A complex of substitutional lithium on the zinc site and substitutional hafnium on the indium site in InGaZnO4 (space group P2/m) (ordered cation distribution, stable (not metastable) configuration for each charge state) was studied in r²SCAN (remark: not checked against measurements), where its relaxation volume ΔV_rel of the 0 charge state equals -4.2 Å³, its slope of the defect formation energy versus biaxial strain in the (001) plane (tensile positive) for charge state 0 equals 12 meV/% and its formation energy change per unit tensile strain under [100] uniaxial stress, defect charge 0 equals -10 meV/%.
Within DD-r2SCAN, Ag on Ga's site in β-Ga2O3 (space group C2/m) (in its lowest form at each charge) (remark: not checked against measurements) is found to have a ΔV_rel (q = -1, E_F = E_V) of 10.0 Å³ and a defect relaxation volume in charge state -1 at E_F = E_CBM of 2.9 Å³.
Within r²SCAN, O migration by the interstitial mechanism in Ti (space group P63/mmc) (at the highest saddle for diffusion in three dimensions, O next to 4 Ti) (remark: rough, from a coarse k-mesh) is found to have an Ω_rel of 9.8 Å³.
Within HSE06, substitutional mercury on the silicon site in 4H-SiC (lowest formation energy configuration for each q) (remark: not checked against measurements) is found to have a relaxation volume ΔV_rel of the 0 charge state of 10.8 Å³, a slope of the defect formation energy versus biaxial strain in the (001) plane (tensile positive) for charge state 0 of -208 meV/% and a formation energy change per unit tensile strain under [100] uniaxial stress, defect charge 0 of -82 meV/%.
Substitutional nickel on the aluminum site in Al3Sc (space group Pm-3m) was studied in r²SCAN, where its relaxation volume in a 216-site supercell equals -6.2 Å³, its d_min(defect–Al) equals 2.77 Å and its Bader charge of the Ni defect atom equals -1.17 e.
Within HSE06, Co on In's site in bixbyite In2O3 (space group Ia-3) (in its lowest form at each charge) (remark: not checked against measurements) is found to have a ΔV_rel (q = +1, E_F = E_V) of -12.0 Å³ and a defect relaxation volume in charge state +1 at E_F = E_CBM of -6.0 Å³.
Zinc at an interstitial site in Si (lowest formation energy configuration for each q) was studied in DD-r2SCAN, where its relaxation volume ΔV_rel of the 0 charge state equals 9.6 Å³, its slope of the defect formation energy versus biaxial strain in the (001) plane (tensile positive) for charge state 0 equals -75 meV/% and its formation energy change per unit tensile strain under [110] uniaxial stress, defect charge 0 equals -35 meV/%.
Within PBEsol, silver at an interstitial site in alpha-Al2O3 (in the lowest-energy configuration along its migration path) (remark: a rival form or path lies close; not checked against measurements) is found to have a ΔV_rel (q = +1, E_F = E_V) of 22.1 Å³ and a defect relaxation volume in charge state +1 at E_F = E_CBM of 30.3 Å³.